DFT results

When AlMe2Cl adsorbed on bare Si0.5Ge0.5(100), with buckled dimers (p(2×2)) (molecular adsorbate, areal density 0.82 nm⁻²) is calculated with RPA+rSE@PBEsol//r2SCAN+rVV10 (remark: not checked against measurements; one random arrangement of the alloy; counts from the monomer, though the vapour can be largely dimers; at best metastable, as a reacted form is lower in r2SCAN+rVV10), the adsorption energy (negative if bound) is -1.80 eV. We ran RPBE//r2SCAN+rVV10 on the etch step (*O)3Si(OH) + HCl(g) → (*O)3SiCl + H2O(g) (HCl replacing OH) on amorphous SiO<sub>2</sub> with an OH coverage of 4.1 nm⁻² (four-coordinate silicon site, initial bond distances to oxygen 1.59, 1.61, 1.64 and 1.65 Å, 1.45 nm² cell) (remark: not checked against measurements; one patch of a glass that a learned potential made; one site of one small amorphous model; the surface is metastable, as it has a lower form) and found that its adsorption energy before reaction (negative if bound) is -0.17 eV, its reaction energy (from the separated reactants to the separated products) is 0.50 eV, its reaction energy (from the separated reactants to the separated products, at the best site found) is 0.54 eV, its reaction energy (from the separated reactants to the adsorbed products, before desorption) is 0.44 eV and its desorption energy of the gaseous product is 0.06 eV. We ran harmonic transition-state theory on rev-vdW-DF2 on the loss of one F atom from adsorbed MoO<sub>2</sub>F<sub>2</sub> to the Mo(110) surface, leaving MoO<sub>2</sub>F* and F* (remark: this method missed its lab check on barriers; the saddle has no imaginary mode on a rigid slab; it probably has a faster way to split) and found that its log10 of the forward rate constant in s⁻¹ (200 °C) is 8.3, its log10 of the forward rate constant in s⁻¹ (300 °C) is 9.2, its log10 of the forward rate constant in s⁻¹ (400 °C) is 9.7, its log10 of the backward rate constant in s⁻¹ (300 °C, per site at unit coverages) is 6.1 and its log10 of the reaction probability per collision from the gas (300 °C) is 0.0. We ran ωB97M-V without VV10//ωB97X-D3(BJ) on gaseous BiMe (name: methylbismuth) (remark: not checked against measurements) and found that its mean static electronic polarizability is 9.67 Å³. We ran r2SCAN+rVV10 on tricarbonyl(2,3-dimethylbutadiene)ruthenium adsorbed on amorphous TiO<sub>2</sub> with 4.1 OH/nm² (1.46 nm² supercell) (remark: one patch of a glass that a learned potential made) and found that its shortest distance from the molecule's O to the surface's H is 2.16 Å and its net Bader charge of the adsorbed molecule is 0.01 e. We ran transition-state theory on r2SCAN+rVV10 (no better than guessing on published processes) on the initial uptake of HfI4 after the inhibitor (dimethylamino)trimethylsilane (100 Pa; a full layer wherever it stays) on bare tungsten(110) versus amorphous SiO<sub>2</sub>, OH coverage 4.1 nm⁻² (under 10 Pa of precursor) (remark: this method missed its lab check on sticking probabilities; first steps on ideal surfaces, not a film's selectivity; one patch of a glass that a learned potential made; the reference surface relaxed to a lower form; the slab has a lower form; this approach missed its lab check on selectivity; uptake on SiO2 may be too high; uptake on W(110) is rough) and found that its log10 of the uptake rate on W(110) over that on SiO2 (150 °C) is 20.5 and its log10 of the uptake rate on W(110) over that on SiO2 (250 °C) is 16.6. When a free-standing (111) film of 5 cation layers cut from non-polar orthorhombic (Pbcn) ZrO2 (indexed on a 5.0 × 5.6 × 5.2 Å cell, with 2 × (O replaced by NH) on each face per 48 Å² cell) is calculated with one-shot HSE06 on r2SCAN+rVV10 orbitals and geometries (remark: not checked against measurements; the Pbcn crystal isn't quite a minimum; it may have no barrier to the lower form; sensitive to the arrangement of H; only metastable), the change in ionisation energy from the bare film (from the bulk band edge, mean of both faces) is -0.32 eV. We ran DFT (r2SCAN) on an interstitial F atom adjacent to an interstitial F atom in wurtzite gallium nitride in #186 (lowest-energy structure taken separately for each charge) (remark: not checked against measurements) and found that its lowest principal value of the elastic dipole (positive if it expands the crystal) (charge -1, Fermi level at the valence band top) is 12.9 eV, its middle principal value of the elastic dipole (positive if it expands the crystal) (charge -1, Fermi level at the valence band top) is 14.3 eV and its highest principal value of the elastic dipole (positive if it expands the crystal) (charge -1, Fermi level at the valence band top) is 31.7 eV. When the gas-phase reaction AlH2(NiPr2) → AlH + HNiPr2 is calculated with ωB97M-V//PBE0-D3(BJ) (remark: not checked against measurements; the program warned about an electronic state), the activation enthalpy at 298 K (one step) is 278.0 kJ/mol, the Gibbs energy of activation at 298 K and 1 bar (one step) is 278 kJ/mol, the Gibbs energy of activation at 500 K and 1 bar (one step) is 278 kJ/mol and the Gibbs energy of activation at 700 K and 1 bar (one step) is 279 kJ/mol. When the reaction C=C + H2O → C(OH)-CH of one molecule with one C=C bond in a-C:H with a hydrogen content of 36 at.% (simulation cell C<sub>96</sub>H<sub>54</sub>) (at one 1.35 Å bond picked for a low transition state, with the attacked C bonded to 3 C, and the double bond's other C to 3 C at angles of 109° and 115° to the bond) is calculated with r2SCAN on r2SCAN+rVV10 geometries (remark: the same calculation in r2SCAN+rVV10 missed its lab check on reaction energies; the glass is a bond-switching model), the reaction energy (from the free gas and the empty glass, negative if favourable) is 0.35 eV. When PO(ads) → O(ads) + P(ads) on δ-Ni<sub>2</sub>Si(100) (Ni-terminated, cell axes b < a < c) is calculated with r2SCAN+rVV10//rev-vdW-DF2 (remark: not checked against measurements; the surface itself rearranges), the reaction energy (each species adsorbed separately) is -0.61 eV. We ran PBE0-D3(BJ)//ωB97X-D3(BJ) on the reactant complex of the gas-phase reaction Al(CH3CH(CH3)O)(CH3)2 + Si(OH)(OSiH3)3 → Al(OSi(OSiH3)3)(CH3CH(CH3)O)(CH3) + CH4 (singlet; second reactant: a molecular model of a lone silanol; surface modeled: silica) (remark: not checked against measurements) and found that its enthalpy at 298 K relative to the separated reactants is -93.7 kJ/mol. We ran LAK on r2SCAN geometries on an O atom (bonded to 1 In, 1 Ga and 1 Zn; 3.11 Å from the defect) at an O vacancy (charge 0; the missing O was bonded to 2 In and 2 Zn; nearest metals Zn at 1.8 Å, In at 1.9 Å, Zn at 2.2 Å, In at 2.5 Å and In at 2.9 Å) in amorphous InGaZnO_x (In/Ga/Zn molar ratio 2/1/2) (remark: such values missed their lab check; a learned potential made the glass; it may ionize in a larger cell) and found that its quadrupole coupling C_Q of ¹⁷O is -4.16 MHz. When an O atom (bonded to 2 In and 1 Zn; 3.49 Å from the defect) at an O vacancy (charge +2; the missing O was bonded to 1 In, 1 Ga and 2 Zn; nearest metals In at 2.4 Å, Zn at 2.4 Å, Ga at 2.6 Å, Zn at 3.0 Å and Zn at 3.2 Å) in a-InGaZnO<sub>4</sub> model prepared by cooling at 270 K/ps is calculated with LAK on r2SCAN geometries (remark: such values missed their lab check; a learned potential made the glass), the quadrupole coupling C_Q of ¹⁷O is 5.39 MHz. When the oxidation of the Ge–H bond in the Ge cluster model GeH(GeH<sub>3</sub>)<sub>2</sub>-H by peracetic acid in aqueous solution (microsolvated by 3 additional waters, 1 mol/L etchant, concerted oxidation) is calculated with PBE0-D3(BJ)/SMD//B3LYP-D4 (remark: this method missed its lab check; B3LYP-D4 and ωB97M-V disagree, so the saddle may be misplaced; ωB97M-V's barriers for Ge and SiGe are far above those from measured etch rates), the Gibbs energy barrier at 25 °C (largest rise from the reactants or any minimum reached first) is 96.1 kJ/mol and the log10 of the Eyring rate per bond in s⁻¹ (25 °C, 1 mol/L of etchant) is -4.0. We ran rev-vdW-DF2//r2SCAN+rVV10 on H2 adsorbed on amorphous HfO<sub>2</sub> slab (OH density 6.7 nm⁻²) after MoOCl<sub>4</sub> → MoOCl<sub>3</sub>(ads) + Cl(ads) (1.19 nm² supercell) (remark: not checked against measurements; one patch of a glass that a learned potential made; the precursor's own reaction is doubtful; the reference surface relaxed to a lower form) and found that its molecular adsorption energy (negative if bound) is -0.03 eV. We ran optB88-vdW//rev-vdW-DF2 on the dissociation of adsorbed CHNH into adsorbed CH and NH on the Si-terminated (112) surface of tetragonal MoSi<sub>2</sub> (remark: not checked against measurements; the surface itself rearranges) and found that its reaction energy (each species adsorbed separately) is -1.34 eV. When the gas-phase reaction Al(CH3CH(CH2)CH3)2(CH3) → AlH(CH3CH(CH2)CH3)(CH3) + CH3C(CH2)CH3 is calculated with RPBE//PBE0-D3(BJ) (remark: the same calculation in ωB97M-V missed its lab check on main-group barriers), the activation enthalpy at 298 K (one step) is 92.2 kJ/mol. When In on Zn's site next to a vacancy of Zn in wurtzite ZnO in P63mc (charge 0, spin 1/2, about C1 symmetry, nucleus: Zn with 4 O at 1.96 to 1.98 Å, 4.8 Å from the atom with the most spin) is calculated with hybrid DFT (HSE06) (remark: the isotropic part lacks core polarization), the principal ⁶⁷Zn hyperfine value (smallest in size) is -0.98 MHz, the principal ⁶⁷Zn hyperfine value (middle in size) is -1.82 MHz and the principal ⁶⁷Zn hyperfine value (largest in size) is -2.01 MHz. We ran PBE0-D4//rev-vdW-DF2 on solid Co(C8H12)(C9H7) (C8H12 has SMILES CC1=C(C)C(C)=C1C, C9H7 has SMILES c1cc[c-]2cccc2c1) (molecular crystal, space group P21, 2 formula units per primitive cell) (remark: the same calculation in rev-vdW-DF2 missed its lab check on differences between like compounds) and found that its static sublimation energy (no vibrations) is 94.7 kJ/mol, its sublimation enthalpy at 298 K is 88.9 kJ/mol and its D4 dispersion part of the static sublimation energy is 105.4 kJ/mol. When N on O's site in amorphous In-Ga oxide (In:Ga = 3:1) (at an O site originally bonded to Ga at 1.84 Å, Ga at 1.98 Å, In at 2.24 Å, In at 2.43 Å, Fermi level at the conduction band minimum, against ½N2 and ½O2) is calculated with DD-PBE0 (remark: a learned potential made the glass; not checked against measurements, and a related check on crystals missed; a single hole may be bound too weakly; one site in one model), the formation energy (charge 0) is 4.66 eV. When the reaction N-ZrCl3* + NH3 → N-ZrCl2(NH2)* + HCl (co-reactant's ligand exchange; following N-H* + ZrCl4 → N-ZrCl3* + HCl; the grafted Zr is bonded to one N and three NH2 of the surface) on β-Si<sub>3</sub>N<sub>4</sub>(0001), surface coverage 6.0 NH<sub>2</sub> nm⁻² and 6.0 NH nm⁻² (1.50 nm² surface cell) is calculated with transition-state theory on r2SCAN+rVV10 (remark: this method missed its lab check on barriers; the products lie above the transition state; the saddle may be that of another motion), the log10 of the rate constant of crossing the barrier in s⁻¹ (from the adsorbed state, 300 °C) is 1.5 and the log10 of the rate constant of crossing the barrier in s⁻¹ (from the adsorbed state, 400 °C) is 3.2. We ran PBE0-D3(BJ)//ωB97X-D3(BJ) on TiF<sub>4</sub> + N<sub>2</sub>H<sub>4</sub> → Ti(NH<sub>2</sub>NH)F<sub>3</sub> + HF (gas-phase protonolysis) (remark: the same calculation in ωB97M-V missed its lab check on transition metals' reaction enthalpies) and found that its reaction enthalpy at 298 K is 43.5 kJ/mol. We ran DFT (PBEsol) on the P21/c monoclinic phase of ZrO<sub>2</sub> with Gd dopants on 6.25% of cation sites and Nb co-dopants on 6.25% (fully relaxed, single Zr<sub>28</sub>Gd<sub>2</sub>Nb<sub>2</sub>O<sub>64</sub> SQS) (remark: not checked against measurements) and found that its mean optical permittivity is 5.37.